Compound; Space group; System; Functional; N(E) within ~0.4 eV of EF [states/eV per atom]
MoRh2Cu; I4/mmm, no. 139; Cu_Rh^{0}, 32-site supercell; BEEF-vdW; 0.662